First-principles data

- AuPdSn [F-43m]: PBEsol lowest zone-center optical phonon frequency (negative if imaginary) 112.8 cm⁻¹
- CoCuNi [P3m1]: r2SCAN formation energy 0.1 eV/atom
- Al5As4In2Sb3 [R3m]: r2SCAN formation energy -0.4 eV/atom
- half-Heusler PbPtZr: PBEsol static dielectric constant ε_0 24